First-principles data

Calculations on a defect pair of a Sc substitutional on Hf and an O vacancy (Sc(Hf)–V(O)) in monoclinic hafnia (charge 0, spin 1/2, on the O site with 3 Hf at a mean 2.08 Å, about C1 symmetry, nucleus: O with 2 Hf at 2.02 to 2.04 Å and 1 Sc at 2.12 Å, 3.65 Å from the atom with the most spin) with hybrid DFT (HSE06) yield a net p spin on the atom (in its PAW sphere) of 0.010 electrons.

Calculations on Al on Ga's site next to Be on Ga's site in wurtzite GaN (space group P63mc) (charge 0, spin 1/2, about Cs symmetry, nucleus: N with 4 Ga at 1.95 Å, 2.99 Å from the atom with the most spin, mean of 2 alike) with hybrid DFT (HSE06) yield a net p spin on the atom (in its PAW sphere) of 0.031 electrons.

With hybrid DFT (HSE06), we obtain for a defect pair of a La substitutional on Zr and a Sc substitutional on Zr (La(Zr)–Sc(Zr)) in m-zirconium dioxide (charge -1, spin 1/2, about C1 symmetry, nucleus: O with 1 O at 2.12 Å, 3 Zr at 2.18 to 2.21 Å and 1 Sc at 2.66 Å, 2.12 Å from the atom with the most spin) (remark: this charge is never the stable one) a net p spin on the atom (in its PAW sphere) of 0.405 electrons.

Calculations on a defect pair of a Mg substitutional on Al and a N substitutional on O (Mg(Al)–N(O)) in α-aluminum oxide (charge -1, spin 1/2, about C1 symmetry, nucleus: N with 3 Al at 1.86 to 1.96 Å and 1 Mg at 2.18 Å, part of the defect and with the most spin) with hybrid DFT (HSE06) yield a net p spin on the atom (in its PAW sphere) of 0.536 electrons.

Calculations on a defect pair of a F substitutional on O and a Li substitutional on Ga (F(O)–Li(Ga)) in monoclinic gallium(III) oxide (charge +1, spin 1, on the Ga site with 4 O at a mean 1.84 Å and the O site with 3 Ga at a mean 1.91 Å, about Cs symmetry, nucleus: O with 2 Ga at 1.89 to 2.01 Å and 1 Li at 1.93 Å, with the most spin, mean of 2 alike) with hybrid DFT (HSE06) yield a net p spin on the atom (in its PAW sphere) of 0.665 electrons.

Calculations on Sn on Al's site in wurtzite AlN (space group P63mc) (charge 0, spin 1/2, about Cs symmetry, nucleus: N with 3 Al at 1.85 to 1.88 Å and 1 Sn at 2.16 Å, 2.16 Å from the atom with the most spin, mean of 3 alike) with hybrid DFT (HSE06) (remark: this charge is never the stable one) yield a net p spin on the atom (in its PAW sphere) of 0.097 electrons.